Simulation summary

## CaFeNiAs2(100) [No. 119], 7.9 Å thick film
HSEsol results
remark: not the ground state
computed Eg: 0.0 eV

## Mg4La2PtAg [No. 38]
HISS results
computed Eg: 0.0 eV

## Cs2Ga2As2O [C2/m]
HISS+SOC results
computed Eg: 1.9 eV

## Cu3Sn [P63/mmc], (10-10) surface, 4.8 Å film
r²SCAN results
computed Eg: 0.0 eV
experiment: bulk Cu3Sn (phase not stated): band gap = 0 eV (a metal, no gap)

## Co5NiPt2 [No. 38]
PBEsol+DMFT results
computed Eg: 0.0 eV

## CaZrP(100) [No. 129], 14.4 Å thick film
HSE results
computed Eg: 0.0 eV

## Hf3V2W4 [No. 71]
GGA-PBEsol results
computed Eg: 0.0 eV

## SrSn2Ge2 [P-3m1], (10-11) surface, 10.6 Å film
HSE results
computed Eg: 0.0 eV

## Ag2HgSiOTeSe2 [No. 8]
M06-SX results
computed Eg: 1.1 eV

## BeNa2SiSe4 [No. 82]
r²SCAN results
computed Eg: 3.3 eV

## Sn4Bi2P(10-11) [No. 166], 7.4 Å thick film
vdW-DF-cx results
computed Eg: 0.0 eV

## ZrVAg [No. 129]
HSE results
computed Eg: 0.0 eV

## LaRhIn2(001) [No. 63], 11.9 Å thick film
optB88-vdW results
computed Eg: 0.0 eV

## Ti2Ni3Cu3 [R32], (10-10) surface, 7.8 Å film
HSE results
computed Eg: 0.0 eV

## ZrTiPdIn(110) [No. 99], 6.4 Å thick film
HSEsol results
computed Eg: 0.0 eV

## FrAg3S2 [No. 164]
PBE0 results
computed Eg: 3.7 eV

## Au3InSbBi(001) [No. 11], 8.8 Å thick film
HLE17 results
computed Eg: 0.0 eV

## HfSeTe(100) [No. 216], 9.7 Å thick film
MS-PBEl results
remark: doubtful: the gap is so narrow that the bands may be crossed or inverted
computed Eg: 0.1 eV

## SrGeH6 [R-3m]
SCAN results
computed Eg: 0.9 eV

## NiAs-type MgTe(11-20), 12.5 Å thick film
HSE12s results
computed Eg: 2.3 eV
experiment: bulk MgTe (phase not stated): band gap = 3.49 eV

## ScSeS [No. 12]
HSEsol results
computed Eg: 0.9 eV

## V2MoAu [P4/nmm], (101) surface, 9.0 Å film
HSE03 results
computed Eg: 0.0 eV

## TiCoAl2 [R-3m], (11-20) surface, 6.9 Å film
PBEsol+DMFT results
computed Eg: 0.0 eV

## Ti2MoAl(110) [No. 123], 9.1 Å thick film
HSEsol+SOC results
computed Eg: 0.0 eV

## TlInF3(100) [No. 139], 8.6 Å thick film
HSE results
computed Eg: 3.5 eV

## Sb2OSSe [C2/m]
GW (G0W0 from r2SCAN) results
computed Eg: 1.6 eV

## Sc2Te3 [No. 70]
HSE results
computed Eg: 0.7 eV

## ZrCd3 [Pm-3m], (111) surface, 15.0 Å film
HSE results
computed Eg: 0.0 eV

## Au7Ag5(010) [No. 12], 8.6 Å thick film
HSE results
computed Eg: 0.0 eV

## RhNbO4(001) [No. 13], 7.7 Å thick film
vdW-DF-cx results
computed Eg: 0.0 eV

## LiSc2NbN4 [No. 42]
sX-LDA results
computed Eg: 1.3 eV

## BaAuIn2Si [I4mm]
r²SCAN results
computed Eg: 0.0 eV